crystal & case & method & remark & ⁷¹Ga quadrupolar coupling constant C_Q [MHz] \\
\hline
underdense amorphous InGaZnO4 of density 5.53 g/cm³ & Ga atom (bonded to 5 O; 3.92 Å from the defect) at an O vacancy holding one H (charge +1; as H on metal; the missing O was bonded to 3 In and 1 Ga; nearest metals Ga at 1.9 Å, In at 2.2 Å, In at 2.4 Å, In at 2.6 Å and Zn at 3.3 Å) & HSE06 on r2SCAN geometries & such values missed their lab check; a learned potential made the glass; includes a lasting rearrangement of the glass & 15.1 \\